| Crystal | Space group | Case | Theory | Remark | Result |
|---|---|---|---|---|---|
| ordered Hf₀.₅Zr₀.₅O₂ | Pc | Ta_Hf-La_Hf, polar orthorhombic phase, Hf and Zr in alternate (001) planes, charge -1, spin 1/2, about C1 symmetry, nucleus: Zr with 7 O at 2.04 to 2.26 Å, 3.45 Å from the atom with the most spin | r2SCAN on HSE06 geometries | - | N↑ − N↓ in the atom's Voronoi cell 0.017 electrons |
| Ag monomer at a close-packed step on Pt(100) | - | - | transition-state theory on r2SCAN+rVV10 | this method missed its lab check on barriers; the program warned about an electronic state | k_edge per path for hopping along the step foot (T = 25 °C) 4.4e+06 s⁻¹; k_edge per path for hopping along the step foot (T = 100 °C) 6.5e+07 s⁻¹; k_edge per path for hopping along the step foot (T = 250 °C) 1.4e+09 s⁻¹; k_edge per path for hopping along the step foot (T = 400 °C) 7.7e+09 s⁻¹ |
| 5-atom Zn cluster on the bare TaC(100) surface | - | unreacted with the surface | r2SCAN+rVV10 | this method missed its lab check; a larger cell may hold a lower, longer shape | energy of the heaped or upright form relative to the flat-lying form -0.19 eV |
| CH2OH adsorbed on Mo(321) precovered with 1.2 PhEt per nm² | - | 1.67 nm² cell, PhEt: ethylbenzene | RPBE//rev-vdW-DF2 | the same calculation in rev-vdW-DF2 missed its lab check on clean surfaces | energy of formation from CH₄(g), H₂O(g) and H₂(g) 1.13 eV |
| amorphous In-Zn mixed oxide with a molar In-to-Zn ratio of 1:1 | - | O atom (bonded to 3 In and 1 Zn; 3.89 Å from the defect) at interstitial H (charge -1; as H on metal; nearest metals In at 1.8 Å, In at 1.9 Å, Zn at 2.9 Å, Zn at 3.0 Å and Zn at 3.2 Å) | r²SCAN | such values missed their lab check; a learned potential made the glass; usually not the lowest form at this charge | ¹⁷O NMR quadrupolar coupling parameter C_Q 2.66 MHz; electric field gradient asymmetry parameter 0.77 |
| loss of H⁺ from [TeO(H₃SiO₄)(OH)₄]⁻ to give [TeO₂(H₃SiO₄)(OH)₃]²⁻ in aqueous solution | - | ligand, in any protonation state: silicate | ωB97M-V/SMD//B3LYP-D4 with 12 explicit outer waters plus a DLPNO-CCSD(T) correction found without them | the same calculation in ωB97M-V/SMD missed its lab check; the method's mean absolute error on like measurements is 1.9 log units | pKa value at 25 °C 6.6 |
| gaseous RuEt | - | name: ethylruthenium | G0W0@ωB97X-D3(BJ)//ωB97X-D3(BJ) | not checked against measurements; a species has a lower, rearranged form | binding energy of occupied level 7, counted from the highest, with levels of like energy grouped 12.1 eV; binding energy of occupied level 8, counted from the highest, with levels of like energy grouped 12.4 eV; binding energy of occupied level 9, counted from the highest, with levels of like energy grouped 14.0 eV; binding energy of occupied level 10, counted from the highest, with levels of like energy grouped 14.7 eV; binding energy of occupied level 11, counted from the highest, with levels of like energy grouped 19.3 eV; binding energy of occupied level 12, counted from the highest, with levels of like energy grouped 23.2 eV |
| SiH₃I on Co/Si-terminated CoSi₂(110) | - | - | detailed balance with unit sticking on r2SCAN+rVV10//rev-vdW-DF2 | the same calculation in rev-vdW-DF2 missed its lab check on binding energies | log10 of the thermal desorption rate constant k_des in s⁻¹ at 200 °C -1.3; log10 of the thermal desorption rate constant k_des in s⁻¹ at 300 °C 1.8; log10 of the thermal desorption rate constant k_des in s⁻¹ at 400 °C 3.9 |